Calculated properties

## K₃Sb₂(NO₃)₂F₇ (space group C2/m)
r2SCANh results
magnetic moment: 0.0 μB/atom

## Gd3AgGa5 (space group R32)
r²SCAN results
bulk modulus B: 75 GPa

## KMgPO4·H2O (space group Pmn21)
r²SCAN results
formation energy per atom: -2.2 eV atom⁻¹

## Fe₂IrTcO₈ (iron iridium technetium oxide) (space group P2)
r²SCAN results
formation energy per atom: -1.4 eV atom⁻¹

## mohite (Cu₂SnS₃)
r2SCAN+rVV10 results
density: 4.80 g/cm^3
formation energy with respect to competing phases: 21 meV atom⁻¹
cohesive energy: 3.92 eV atom⁻¹
Fermi-level density of states: 0.01 per eV per atom
expt.: density 4.708 g/cm³ (monoclinic, single crystal, X-ray density)

## EuNi2Si2 (space group I4/mmm)
GGA-PBE results
formation energy per atom: -0.7 eV atom⁻¹

## Cu₂HfO₄ (copper hafnium oxide) (space group I4₁/a)
r²SCAN results
mean atomic volume: 10 A^3/atom

## L21 Ru₂VGa
r²SCAN results
formation energy per atom: -0.6 eV atom⁻¹

## NaEu₃N (sodium europium nitride) (space group P6₃/mmc)
r²SCAN results
density: 4.90 g/cm^3
formation energy with respect to competing phases: 62 meV atom⁻¹
cohesive energy: 2.96 eV atom⁻¹
Fermi-level density of states: 0.95 per eV per atom

## GaTeBr (space group Pnma)
r2SCAN+D4 results
magnetic moment: 0.0 μB/atom

## NiCuBeSi (nickel copper beryllium silicide) (space group P4/nmm)
r²SCAN results
density: 6.43 g/cm^3
cohesive energy: 4.52 eV atom⁻¹
Fermi-level density of states: 0.23 per eV per atom

## LiCo₅O₈ (lithium cobalt oxide) (space group F4̄3m)
r2SCAN+U results
formation energy per atom: -1.4 eV atom⁻¹